## C<sub>6</sub>H<sub>6</sub>CdINO<sub>3</sub> (P-1)
r2SCAN+rVV10 shifted to the HSE06 gap results
static index of refraction (electronic only): 1.78
optical permittivity ε<sub>opt</sub>: 3.18
index of refraction n for 589 nm light: 1.83
double refraction at long wavelengths: 0.228
birefringence value (Δn) at λ = 589 nm: 0.252
Abbe number (ν<sub>d</sub>): 26

## C<sub>4</sub>HBr<sub>2</sub>NO<sub>2</sub> (P2<sub>1</sub>/c)
HSE06 results
calculated E<sub>g</sub> (direct): 2.97 eV
calculated fundamental gap including spin–orbit effects: 2.95 eV

## ordered Hf<sub>0.5</sub>Ti<sub>0.5</sub>Se<sub>2</sub> (P2/m)
r2SCAN+rVV10 results
B/G ratio: 1.43
longitudinal sound velocity: 3.33 km/s
transverse elastic wave velocity v<sub>t</sub>: 2.00 km/s
average sound velocity: 2.22 km/s
T<sub>Debye</sub>: 230 K
minimum lattice thermal conductivity κ<sub>min</sub>: 0.50 W m-1 K-1

## C<sub>4</sub>H<sub>8</sub>N<sub>4</sub>O<sub>2</sub> (P-1)
r2SCAN+rVV10 results
energy offset between the first and second valence bands: 0.02 eV